DFT results

LAK on r²SCAN geometries run on low-density amorphous InGaZnO₄ (4.75 g/cm³), Zn atom (bonded to 4 O; 3.15 Å from the defect) at an O vacancy holding one H (charge +1; as H on metal; the missing O was bonded to 1 In and 3 Zn; nearest metals Zn at 1.9 Å, In at 1.9 Å, Zn at 2.0 Å, Zn at 3.1 Å and Zn at 3.2 Å) (remark: such values missed their lab check; a learned potential made the glass) finished: ⁶⁷Zn quadrupolar coupling constant C_Q = -8.4 MHz